reaction TiCpCl3(g) + 7/4 Si2H6(g) → TiSi2(s) + 3/2 SiCl2(g) + 5/2 C2H2(g) + 21/4 H2(g) by optB88-vdW//rev-vdW-DF2 (remark: this method missed its lab check, putting depositions too far uphill) -> ΔE$_{elec}$ of reaction 7.88 eV, Δ$_{r}$G at 200 °C, p$_{i}$ = 1 bar for every gas 3.34 eV, Δ$_{r}$G at 300 °C, p$_{i}$ = 1 bar for every gas 2.50 eV, Δ$_{r}$G at 400 °C, p$_{i}$ = 1 bar for every gas 1.65 eV
reaction Co(iPr-amd)2(g) + 8 O3(g) → Co(s) + 12 CO2(g) + 4 HCN(g) + 15 H2(g), iPr-amd: N,N'-diisopropylacetamidinate by optB88-vdW//rev-vdW-DF2 (remark: this method missed its lab check, putting depositions too far uphill) -> ΔE$_{elec}$ of reaction -48.19 eV, Δ$_{r}$G at 200 °C, p$_{i}$ = 1 bar for every gas -65.05 eV, Δ$_{r}$G at 300 °C, p$_{i}$ = 1 bar for every gas -67.95 eV, Δ$_{r}$G at 400 °C, p$_{i}$ = 1 bar for every gas -70.87 eV
the reaction Co(CO)3(NO)(g) + 2 SiH2I2(g) → CoSi2(s) + 3 CO(g) + NO(g) + 4 HI(g) by rev-vdW-DF2 (remark: this method missed its lab check, putting depositions too far uphill) -> ΔE$_{elec}$ of reaction 4.74 eV, Δ$_{r}$G at 200 °C, p$_{i}$ = 1 bar for every gas 1.33 eV, Δ$_{r}$G at 300 °C, p$_{i}$ = 1 bar for every gas 0.70 eV, Δ$_{r}$G at 400 °C, p$_{i}$ = 1 bar for every gas 0.07 eV
the reaction Ru(chd)(CO)3(g) + 1/3 O3(g) → Ru(s) + C6H6(g) + 3 CO(g) + H2O(g), chd: 1,3-cyclohexadiene by RPBE//rev-vdW-DF2 (remark: this method missed its lab check, putting depositions too far uphill) -> ΔE$_{elec}$ of reaction -0.69 eV, Δ$_{r}$G at 200 °C, p$_{i}$ = 1 bar for every gas -3.42 eV, Δ$_{r}$G at 300 °C, p$_{i}$ = 1 bar for every gas -3.94 eV, Δ$_{r}$G at 400 °C, p$_{i}$ = 1 bar for every gas -4.46 eV
reaction Cu(hfac)(vtms)(g) + 8 O3(g) + 5/2 H2(g) → Cu(s) + vtms(g) + 5 CO2(g) + 8 O2(g) + 6 HF(g), hfac: hexafluoroacetylacetonate, vtms: vinyltrimethylsilane, SiC5H12 by RPBE//rev-vdW-DF2 (remark: this method missed its lab check, putting depositions too far uphill) -> ΔE$_{elec}$ of reaction -32.08 eV, Δ$_{r}$G at 200 °C, p$_{i}$ = 1 bar for every gas -38.00 eV, Δ$_{r}$G at 300 °C, p$_{i}$ = 1 bar for every gas -39.29 eV, Δ$_{r}$G at 400 °C, p$_{i}$ = 1 bar for every gas -40.56 eV
reaction of gaseous Mo(PF$_{3}$)$_{6}$ with 4 SiH$_{2}$I$_{2}$(g) to give solid MoSi$_{2}$, 2 SiI$_{4}$(g), 6 PF$_{3}$(g) and 4 H$_{2}$(g) by RPBE//rev-vdW-DF2 (remark: this method missed its lab check, putting depositions too far uphill) -> ΔE$_{elec}$ of reaction 0.71 eV, Δ$_{r}$G at 200 °C, p$_{i}$ = 1 bar for every gas -4.41 eV, Δ$_{r}$G at 300 °C, p$_{i}$ = 1 bar for every gas -5.36 eV, Δ$_{r}$G at 400 °C, p$_{i}$ = 1 bar for every gas -6.30 eV
reaction W(CO)6(g) + 2 (CH3)2NNH2(g) → W(s) + 3 CH3NCH2(g) + 3 CO2(g) + HCN(g) by RPBE//rev-vdW-DF2 (remark: this method missed its lab check, putting depositions too far uphill) -> ΔE$_{elec}$ of reaction -0.51 eV, Δ$_{r}$G at 200 °C, p$_{i}$ = 1 bar for every gas -3.44 eV, Δ$_{r}$G at 300 °C, p$_{i}$ = 1 bar for every gas -3.99 eV, Δ$_{r}$G at 400 °C, p$_{i}$ = 1 bar for every gas -4.54 eV
reaction Sc(acac)3(g) + SiH4(g) → ScSi(s) + 9/4 CH3C(O)CHCCH2(g) + 15/4 CO(g) + 23/4 H2(g), acac: acetylacetonate by r2SCAN+rVV10//rev-vdW-DF2 (remark: this method missed its lab check, putting depositions too far uphill) -> ΔE$_{elec}$ of reaction 15.94 eV, Δ$_{r}$G at 200 °C, p$_{i}$ = 1 bar for every gas 7.73 eV, Δ$_{r}$G at 300 °C, p$_{i}$ = 1 bar for every gas 6.29 eV, Δ$_{r}$G at 400 °C, p$_{i}$ = 1 bar for every gas 4.85 eV
the reaction MoCp(CO)2(NO)(g) + 11/16 CH3CH2OH(g) → Mo(s) + 7/8 CpH(g) + 1/8 CH2CHCCH(g) + 11/16 CH3CHO(g) + 3/2 CO2(g) + 5/8 HCN(g) + 3/16 N2(g) by rev-vdW-DF2 (remark: this method missed its lab check, putting depositions too far uphill) -> ΔE$_{elec}$ of reaction 0.24 eV, Δ$_{r}$G at 200 °C, p$_{i}$ = 1 bar for every gas -1.46 eV, Δ$_{r}$G at 300 °C, p$_{i}$ = 1 bar for every gas -1.78 eV, Δ$_{r}$G at 400 °C, p$_{i}$ = 1 bar for every gas -2.10 eV
reaction of gaseous ZrCl$_{4}$ with 4 SiH$_{3}$N(CH$_{3}$)$_{2}$(g) to give solid ZrSi$_{2}$, 4 CH$_{3}$NCH$_{2}$(g), 2 SiCl$_{2}$(g) and 8 H$_{2}$(g) by r2SCAN+rVV10//rev-vdW-DF2 (remark: this method missed its lab check, putting depositions too far uphill) -> ΔE$_{elec}$ of reaction 10.11 eV, Δ$_{r}$G at 200 °C, p$_{i}$ = 1 bar for every gas 3.69 eV, Δ$_{r}$G at 300 °C, p$_{i}$ = 1 bar for every gas 2.57 eV, Δ$_{r}$G at 400 °C, p$_{i}$ = 1 bar for every gas 1.44 eV
reaction 2 MoBr4(g) + 8/3 (CH3)2NNH2(g) → Mo2N(s) + 8/3 CH3NCH2(g) + 5/6 N2(g) + 8 HBr(g) by r2SCAN+rVV10//rev-vdW-DF2 (remark: this method missed its lab check, putting depositions too far uphill) -> ΔE$_{elec}$ of reaction 3.29 eV, Δ$_{r}$G at 200 °C, p$_{i}$ = 1 bar for every gas -2.27 eV, Δ$_{r}$G at 300 °C, p$_{i}$ = 1 bar for every gas -3.18 eV, Δ$_{r}$G at 400 °C, p$_{i}$ = 1 bar for every gas -4.10 eV
reaction Ir(hfac)(CO)2(g) + 15/4 O2(g) → Ir(s) + 5/2 CF2O(g) + 9/2 CO2(g) + HF(g), hfac: hexafluoroacetylacetonate by rev-vdW-DF2 (remark: this method missed its lab check, putting depositions too far uphill) -> ΔE$_{elec}$ of reaction -16.53 eV, Δ$_{r}$G at 200 °C, p$_{i}$ = 1 bar for every gas -18.82 eV, Δ$_{r}$G at 300 °C, p$_{i}$ = 1 bar for every gas -19.28 eV, Δ$_{r}$G at 400 °C, p$_{i}$ = 1 bar for every gas -19.75 eV